Calculated properties

[PET-MAD corrected by r²SCAN] B6Ta2Zr in P6/mmm, temperature: 1600: CTE anisotropy Δα (max − min over a, b and c) between 300 K and 1600 K, from MD using a DFT-corrected force field = 2.6 10⁻⁶/K